Computed values

With r2SCAN+rVV10, we obtain for Ta<sub>3</sub>O<sub>6</sub>N (Cm, #8) a shear modulus μ of 82 GPa and a Young's modulus E of 219 GPa. Calculations on Mg<sub>2</sub>CdTe<sub>3</sub> (Cmc2<sub>1</sub>, #36) with DFT (r2SCAN) yield a calculated direct band gap of 2.46 eV. Calculations on Ta<sub>2</sub>NbSe<sub>2</sub>S<sub>4</sub> (Cm, #8) with DFT (r2SCAN) yield an E<sub>f</sub> of -1.1 eV atom⁻¹. With DFT (r2SCAN), we obtain for CaCu5-type YCu<sub>5</sub> a mean energy for a set of vacant lattice sites of 1.24 eV. Calculations on ZrMo2O8 (C2/m) with r2SCAN+D4 yield a magnetization M of 0.0 Bohr magnetons per atom. Calculations on La<sub>2</sub>Zn<sub>5</sub>In (Amm2, #38) with DFT (r2SCAN) yield a magnetization M of 0.0 Bohr magnetons per atom. With DFT (r2SCAN), we obtain for the RbCdGe(10-1) surface (P2<sub>1</sub>/c, #14) a surface energy σ of 0.3 J/m². With r2SCAN, harmonic, we obtain for BiRu<sub>2</sub>O<sub>6</sub> (P-31m, #162) a lowest optical phonon frequency ω<sub>opt</sub>(Γ) in r2SCAN (< 0 if imaginary) of 109 1/cm, a r2SCAN wavenumber of the highest optical mode at Γ excluding the non-analytical term of 627 1/cm, a DFT (r2SCAN) frequency of the lowest-lying period-doubling lattice mode (imaginary taken as negative) of -74 1/cm, a wavenumber of the largest imaginary mode at the r²SCAN level (written as negative, 0 if absent) of -74 1/cm and a phonon cutoff frequency from r2SCAN of 649 1/cm. With DFT (r2SCAN), we obtain for Zn<sub>4</sub>Al (R-3m, #166) a density of 6.52 g cm⁻³, an energy above the lowest-energy combination of other phases of 27 meV/atom, a cohesive energy (E<sub>coh</sub>) of 1.87 eV atom⁻¹ and a density of states at the Fermi level of 0.28 per eV per atom. Calculations on the (105) surface of Hf2Ta2Rh (I4/mmm) with DFT (r2SCAN) yield a work function of 4.5 eV. With DFT (r2SCAN), we obtain for Ni<sub>21</sub>Sn<sub>2</sub>B<sub>6</sub> (Fm-3m, #225) an E<sub>f</sub> of -0.3 eV atom⁻¹. With DFT (r2SCAN), we obtain for Ag16Hg8Ge7RuS32 (P1) a calculated bandgap of 0.5 eV. With r2SCAN+rVV10, we obtain for the (011) surface of KBa3Ga5Se10Cl2 (P1) a surface energy σ of 0.5 J/m². With DFT (r2SCAN), we obtain for the La<sub>3</sub>Au<sub>7</sub>Ge<sub>4</sub>(100) surface (C2/m, #12) a work function of 3.4 eV. With DFT (r2SCAN), we obtain for Ni<sub>5</sub>ZrO<sub>4</sub>(BO<sub>3</sub>)<sub>2</sub> (Pmc2<sub>1</sub>, #26) a density of 5.33 g cm⁻³, an energy above the lowest-energy combination of other phases of 48 meV/atom and a cohesive energy (E<sub>coh</sub>) of 5.82 eV atom⁻¹. With DFT (r2SCAN), we obtain for the Fe<sub>3</sub>Co<sub>4</sub>Al(312) surface (P4/mmm, #123) (slab: large) a ΔE<sub>ads</sub>(COOH) at the r²SCAN level of -1.72 eV, a ΔE<sub>ads</sub>(HCOO) at the r²SCAN level of -2.68 eV and a r²SCAN relative adsorption energy ΔΔE_ads(COOH − HCOO) of 0.96 eV.